DFT results

compound	space group	functional	result
F2NiO6S2	P-3, #147	r2SCAN+U+rVV10	closest S–O contact distance 1.45 angstrom; closest S–F contact distance 1.56 angstrom; closest Ni–O contact distance 2.04 angstrom
ordered AgGa0.5Al0.5O2	I-4, #82	DFT-r2SCAN	closest Al–O contact distance 1.76 angstrom; closest Ga–O contact distance 1.84 angstrom; closest Ag–O contact distance 2.39 angstrom
Ruddlesden–Popper NaO4PrTi	-	DFT-r2SCAN	closest Ti–O contact distance 1.74 angstrom; closest Na–O contact distance 2.28 angstrom; closest Pr–O contact distance 2.37 angstrom
AlCuYb	P-62m, #189	DFT-r2SCAN	closest Cu–Al contact distance 2.59 angstrom; closest Yb–Cu contact distance 2.90 angstrom
MgBeO2	Pna21	DFT-r2SCAN	closest Be–O contact distance 1.63 angstrom; closest Mg–O contact distance 1.93 angstrom
Cu2GeS2Se2Zn	Pmn21, #31	DFT-r2SCAN	closest Ge–S contact distance 2.26 angstrom; closest Cu–S contact distance 2.27 angstrom; closest Zn–S contact distance 2.33 angstrom; closest Ge–Se contact distance 2.38 angstrom
Sn2O(CN2)	Pccn	DFT-r2SCAN	closest C–N contact distance 1.22 angstrom; closest Sn–O contact distance 2.11 angstrom
ordered Cd0.5Zn0.5Te0.75Se0.25	C2, #5	r2SCAN+rVV10	closest Zn–Se contact distance 2.46 angstrom; closest Zn–Te contact distance 2.63 angstrom; closest Cd–Se contact distance 2.67 angstrom
antiperovskite Ca3NP	Pnma, #62	DFT-r2SCAN	closest Ca–N contact distance 2.39 angstrom; closest Ca–P contact distance 2.93 angstrom
Ag2O6TeZr	R-3, #148	DFT-r2SCAN	closest Te–O contact distance 1.92 angstrom; closest Zr–O contact distance 2.10 angstrom; closest Ag–O contact distance 2.39 angstrom
AlCl4Li	P21/c, #14	DFT-r2SCAN	closest Al–Cl contact distance 2.13 angstrom; closest Li–Cl contact distance 2.47 angstrom
Ba3O6Y2	I4/mmm, #139	DFT-r2SCAN	closest Y–O contact distance 2.12 angstrom; closest Ba–O contact distance 2.52 angstrom
Pt2Sn3	P63/mmc, #194	DFT-r2SCAN	closest Pt–Sn contact distance 2.69 angstrom
BPrS3	Pna21, #33	DFT-r2SCAN	closest B–S contact distance 1.80 angstrom; closest Pr–S contact distance 2.90 angstrom
MgZn4Se5	P3m1	DFT-r2SCAN	closest Zn–Se contact distance 2.45 angstrom; closest Mg–Se contact distance 2.52 angstrom
O3Pm2	P-3m1, #164	DFT-r2SCAN	closest Pm–O contact distance 2.29 angstrom
S2TlYb	R-3m, #166	DFT-r2SCAN	closest Yb–S contact distance 2.72 angstrom; closest Tl–S contact distance 3.19 angstrom
Sc5Si3	P63/mcm, #193	DFT-r2SCAN	closest Sc–Si contact distance 2.72 angstrom
CsVCl3	P63/mmc	r2SCAN+U+rVV10	closest V–Cl contact distance 2.49 angstrom; closest Cs–Cl contact distance 3.59 angstrom
CCsFO3Pb	P-6m2, #187	DFT-r2SCAN	closest C–O contact distance 1.29 angstrom; closest Pb–F contact distance 2.49 angstrom; closest Cs–O contact distance 3.10 angstrom
ordered Hg0.5Cd0.5Se	Pmn21, #31	r2SCAN+rVV10	closest Cd–Se contact distance 2.64 angstrom; closest Hg–Se contact distance 2.66 angstrom
AgBi4F13	I-4, #82	DFT-r2SCAN	closest Bi–F contact distance 2.22 angstrom; closest Ag–F contact distance 2.41 angstrom
Br4GeSr	C2, #5	r2SCAN+rVV10	closest Ge–Br contact distance 2.55 angstrom; closest Sr–Br contact distance 3.03 angstrom
epsilon-NNi3	-	DFT-r2SCAN	closest Ni–N contact distance 1.86 angstrom